Simulation summary

- Si6GeSn5 (P3m1): PET-MAD-S 1.6 (machine-learned potential) formation energy 0.15 eV/atom
- SrPbP (P4/nmm): vdW-DF-cx (remark: doubtful: it includes the strain energy of another functional's geometry) formation energy -0.76 eV/atom
- Ga6NP4As (R3): MACE-MPA-0+D3(BJ) (machine-learned potential) formation energy -0.34 eV/atom
- In3Ga2Al2Sb7 (R3m): r2SCAN meta-GGA formation energy -0.22 eV/atom
- Cd4MgS4Te (I-4m2): PET-MAD-S 1.6 (machine-learned potential) formation energy -0.93 eV/atom
- Tl2SCl4IBr (I4mm): HSE06 hybrid DFT formation energy -0.46 eV/atom
- Al2B4N3P3 (C222): TM (remark: doubtful: it includes the strain energy of another functional's geometry) formation energy -0.38 eV/atom
- NaLi2VO4 (I-42m): BLYP (remark: doubtful: it includes the strain energy of another functional's geometry) formation energy -2.48 eV/atom
- Ti4Pt4Sn3Si (P-43m): LAK (remark: doubtful: it includes the strain energy of another functional's geometry) formation energy -0.89 eV/atom
- Y2Co3RuP4 (C222): PET-OMat-S (machine-learned potential) formation energy -1.02 eV/atom
- manganese(II) hexafluorotitanate (R-3): AM05 formation energy -3.02 eV/atom
- CaLaAuIn (F-43m): DFT (PBEsol) formation energy -0.62 eV/atom